Simulation summary

formula, space group, measured, method, remark, enthalpy of formation [eV/atom]
lutetium monosilicide, Cmcm, -, optB88-vdW, doubtful: it includes the strain energy of another functional's geometry, -0.76
Ge₁₃Si₃, P3m1, -, DFT-PBEsol, -, 0.02
NbLi₂PO₆, R3, -, DFT-r2SCAN, doubtful: it includes the strain energy of another functional's geometry, -2.41
InPt₂As, Pmn2₁, -, DFT-PBE, doubtful: it includes the strain energy of another functional's geometry, -0.36
Rh₃Mo, Pm-3m, -, DFT-r2SCAN, -, -0.20
V₂TaHfSi₄, Pmmm, -, revPBE, doubtful: it includes the strain energy of another functional's geometry, -0.26
FeB-type hafnium monosilicide, Pnma, formation enthalpy = -0.737 eV/atom (298 K), SevenNet-l3i5 (machine-learned potential), -, -0.83
beta-moly disilicide, -, MoSi2 (I4/mmm): formation enthalpy = -31.48 kcal/mol (298 K), DFT-PBE, doubtful: it includes the strain energy of another functional's geometry, -0.47
SnCe₃, Pm-3m, -, SevenNet-l3i5 (machine-learned potential), -, -0.42
Lu2ScGa9, P-3m1, -, DFT-PBE, -, -0.48
PdIrRe₆, P-6m2, -, DFT-r2SCAN, doubtful: it includes the strain energy of another functional's geometry, -0.15
LaCo4Ni3O12, Im-3, -, PBE+U, -, -1.48
SnTiPbBaO₆, I-4, -, DFT-PBEsol, -, -2.37
Fe₃Sb, Pm-3m, -, DFT-PBE, -, 0.13
Mo₄Te₇S, Cm, -, DFT (LDA), doubtful: it includes the strain energy of another functional's geometry, -0.37
Sn₂SrBaS₆, P-6m2, -, DFT-PBEsol, -, -1.00
ZnPbSe₂, P6₃mc, -, WC, doubtful: it includes the strain energy of another functional's geometry, -0.43
RhRu₃N, Pm-3m, -, PET-OMat-S (machine-learned potential), -, 0.25
Ti₂HfBa₃O₉, Cmmm, -, MACE-MPA-0 (machine-learned potential), -, -3.31
Ni₃IrGeSi₃, Pm, -, SCAN, doubtful: it includes the strain energy of another functional's geometry, -0.52
CdZn4O5, I-4m2, -, DFT-PBEsol, -, -1.38
Al₃CuPt, I4mm, -, DFT (LDA), doubtful: it includes the strain energy of another functional's geometry, -0.42
CuSbTe2, R3m, -, AM05, doubtful: it includes the strain energy of another functional's geometry, 0.13
NbHfPb₂O₆, Pmm2, -, MACE-MPA-0 (machine-learned potential), -, -2.40
MnAu₂O₃, Pmmn, -, PBE+U, -, -0.77
TiTaSr₂O₆, Fm-3m, -, MACE-MPA-0 (machine-learned potential), -, -3.20
W₂TaSi₆, C222, -, DFT-PBE, -, -0.33
Zn₂SnMgO₄, C2/m, -, SevenNet-0 (machine-learned potential), -, -1.48
PdPtGeSi, Pm, -, DFT (LDA), doubtful: it includes the strain energy of another functional's geometry, -0.56
ZrMo3N4, Cmmm, -, PET-OMat-S (machine-learned potential), -, -0.56
RuLi₃C₄, Immm, -, MACE-MPA-0 (machine-learned potential), doubtful: it relaxed to a cell whose proportions differ from the given one's by over 8%, 0.18
Zr3Si3Sb8, P-6, -, DFT-PBEsol, -, 0.02